MnFeNi2 (P4/mmm), neutral H interstitial, 32-atom cell, from the pure elements by r²SCAN+rVV10 → defect formation energy 0.1 eV
ScHf3Ir12 (P4/mmm), neutral Ir vacancy (site 3 of 5), 32-atom cell, from the pure elements by PBEsol → defect formation energy 2.9 eV